When dissolved Rh in MoC (space group P-6m2) (rich limits set by the pure elements or spontaneous vacancies, ignoring other compounds) is calculated with DFT (r2SCAN) (remark: this method missed its lab check; this route is in doubt), the Mo-rich equilibrium activation enthalpy of diffusion via V_C, with its most stable site as the zero of energy is 7.72 eV and the Q (V_C mechanism, equilibrium, C-rich, from the most stable site) is 9.01 eV.
When dissolved Rh in ZrC (space group Fm-3m) (rich limits set by the pure elements or spontaneous vacancies, ignoring other compounds) is calculated with optB86b-vdW on r2SCAN geometries (remark: the same calculation in r2SCAN missed its lab check), the Zr-rich equilibrium activation enthalpy of diffusion via V_C, with its most stable site as the zero of energy is 2.39 eV and the Q (V_C mechanism, equilibrium, C-rich, from the most stable site) is 5.44 eV.